formula	space group	functional	result
ScPuI6	C2/m	r2SCAN+rVV10	sizes of spin moments (with spin-orbit coupling, Pu) 4.74 μB
IrF4	Cmce	r2SCAN+rVV10	sizes of spin moments (with spin-orbit coupling, Ir) 0.14 μB; net spin moment (with spin-orbit coupling) 0.28 μB per formula unit
CdIrO6Te	P-31c	r2SCAN	sizes of spin moments (with spin-orbit coupling, Ir) 0.29 μB; net spin moment (with spin-orbit coupling) 0.64 μB per formula unit
F8H2IrK2	P2_1/c	r2SCAN	sizes of spin moments (with spin-orbit coupling, Ir) 0.24 μB; net spin moment (with spin-orbit coupling) 0.15 μB per formula unit
SrIrO3	C2/c	r2SCAN	sizes of spin moments (with spin-orbit coupling, Ir) 0.21 μB; net spin moment (with spin-orbit coupling) 0.44 μB per formula unit
F6IrTl2	I4/mmm	r2SCAN	sizes of spin moments (with spin-orbit coupling, Ir) 0.08 μB
F6IrNi	P-31c	r2SCAN+U	sizes of spin moments (with spin-orbit coupling, Ir) 0.03 μB; net spin moment (with spin-orbit coupling) 2.03 μB per formula unit
Mg2ZnIrO6	R3	r2SCAN	sizes of spin moments (with spin-orbit coupling, Ir) 1.02 μB
F9Ir2Ni	P321	r2SCAN+U	sizes of spin moments (with spin-orbit coupling, Ir) 0.02 μB
CaCuO4Pt	C2/c	r2SCAN	sizes of spin moments (with spin-orbit coupling, Cu) 0.62 μB
Pt4V	I4/m	r2SCAN	sizes of spin moments (with spin-orbit coupling, V) 1.00 μB
CeN2PaSe	Cm	r2SCAN	sizes of spin moments (with spin-orbit coupling, Ce) 0.86 μB; net spin moment (with spin-orbit coupling) 0.98 μB per formula unit
C12Fe8La20Te7	Fm-3m	r2SCAN	sizes of spin moments (with spin-orbit coupling, Fe) 2.27 μB
IrLaO6Sc	P-31c	r2SCAN	sizes of spin moments (with spin-orbit coupling, Ir) 1.09 μB; sizes of spin moments (with spin-orbit coupling, O) 0.16 μB
Li2CaIrCl8	P-1	r2SCAN+rVV10	sizes of spin moments (with spin-orbit coupling, Ir) 0.26 μB
Pd2VTe6	C2/m	r2SCAN+rVV10	sizes of spin moments (with spin-orbit coupling, V) 1.97 μB
Sn6TiV6	P6/mmm	r2SCAN	sizes of spin moments (with spin-orbit coupling, Ti) 0.66 μB; net spin moment (with spin-orbit coupling) 0.40 μB per formula unit
IrO(Se2O5)(SeO3)	Cc	r2SCAN+rVV10	sizes of spin moments (with spin-orbit coupling, Ir) 0.23 μB; net spin moment (with spin-orbit coupling) 0.75 μB per formula unit
Br4Cs2I2Ir	I4/mmm	r2SCAN+rVV10	sizes of spin moments (with spin-orbit coupling, Ir) 0.25 μB; net spin moment (with spin-orbit coupling) 0.62 μB per formula unit
CsF6IrLi	P312	r2SCAN	sizes of spin moments (with spin-orbit coupling, Ir) 0.03 μB; net spin moment (with spin-orbit coupling) 0.06 μB per formula unit
AgF8IrNa2	P2/m	r2SCAN	sizes of spin moments (with spin-orbit coupling, Ir) 0.18 μB
PuBr2Cl3	Cm	r2SCAN+rVV10	sizes of spin moments (with spin-orbit coupling, Pu) 3.13 μB; sizes of spin moments (with spin-orbit coupling, Br) 0.12 μB
NaMnIBr2	P21/m	r2SCAN+U+rVV10	sizes of spin moments (with spin-orbit coupling, Mn) 4.52 μB
Al2O9PuSr3	P-3m1	r2SCAN	sizes of spin moments (with spin-orbit coupling, Pu) 0.20 μB
NaIrCl6	C2/c	r2SCAN+rVV10	sizes of spin moments (with spin-orbit coupling, Ir) 0.64 μB